amorphous TiSi2O6, one Ar atom
functional: transition-state theory on r2SCAN+rVV10
remark: not checked against measurements; a learned potential made the glass; uncertain by an order of magnitude or more; a real film may be far more permeable
log10 P (P in mol m⁻¹ s⁻¹ Pa⁻¹, dilute gas, 25 °C, median of 5 cells): -36.6
log10 P (P in mol m⁻¹ s⁻¹ Pa⁻¹, dilute gas, 200 °C, median of 5 cells): -28.4
log10 P (P in mol m⁻¹ s⁻¹ Pa⁻¹, dilute gas, 400 °C, median of 5 cells): -24.2
log10 P (P in mol m⁻¹ s⁻¹ Pa⁻¹, dilute gas, 900 °C, median of 5 cells): -19.9

boron-doped amorphous silica (4 B per 15 Si, Si<sub>30</sub>B<sub>8</sub>O<sub>72</sub> supercell), one He atom, at one cell's bottleneck, in a ring of 8 Si, 3 B and 11 O atoms, centred 1.99 Å from the nearest atom of the undisturbed glass, closest contact He to O 2.34 Å
functional: transition-state theory on r2SCAN+rVV10
remark: not checked against measurements; the glass is a bond-switching model; uncertain by an order of magnitude or more; a real film may be far more permeable
base-10 logarithm of the gas permeability of that cell in mol/(m·s·Pa) at 25 °C in the dilute limit: -16.7
base-10 logarithm of the gas permeability of that cell in mol/(m·s·Pa) at 200 °C in the dilute limit: -15.3
base-10 logarithm of the gas permeability of that cell in mol/(m·s·Pa) at 400 °C in the dilute limit: -14.6
base-10 logarithm of the gas permeability of that cell in mol/(m·s·Pa) at 900 °C in the dilute limit: -13.8